DFT results

formula  space group  method  real part ε$_{1}$ of the complex permittivity for 633 nm light  optical dielectric constant (imaginary part, 633 nm)
C14 YOs$_{2}$  P6$_{3}$/mmc  r2SCAN meta-GGA  -3.8  36